First-principles data

Within HISS, a native gallium interstitial in InGaZnO₄ in P2/m (with its cations ordered, net spin 1 μB at charge +2 and 0 μB at charge +1, in a metastable form at charge +1) (remark: one charge is never the lowest (negative U); the same atoms are lower as another defect; this method missed its lab check) is found to have a (2+/1+) double donor level above the valence band of 3.37 eV and a (2+/1+) double donor level below the conduction band of 0.68 eV. Within r2SCAN, Ti at the coincidence interface of Ru(0001) with Ti-terminated TiN(111) (one solute atom per 1.01 nm², matched at 16:13 surface cells, rotated by 13.9°, TiN strained by 0.3% and 0.3%) (remark: not checked against measurements; an idealized interface, with no sites tried inside the TiN) is found to have a solute segregation energy to the lowest-energy site from a substitutional site in bulk Ru (negative if bound) of -0.21 eV.